Calculated properties

[DFT (PBEsol)] VRuFe2 (No. 123): electronic density of states near the Fermi level (within about 0.2 eV) = 1.065 states/eV per atom, mean Fermi velocity ⟨v_F⟩ = 3.722 10⁵ m/s, spin polarization near the Fermi level = -22.60 %, shear modulus (VRH average) = 120.0 GPa, Hill Young's modulus E_H = 309.9 GPa, elastic constant C11 = 358.0 GPa